{"formula": "WV3S8", "sg": "#187", "xc": "HSE06+D3(BJ)", "elastic stiffness coefficient c13 [GPa]": 11.62, "elastic stiffness coefficient c33 [GPa]": 75.68, "elastic stiffness coefficient c44 [GPa]": 21.46, "largest local magnetic moment (spin contribution) [Bohr magnetons]": 1.020, "Hill-averaged Poisson ratio": 0.221}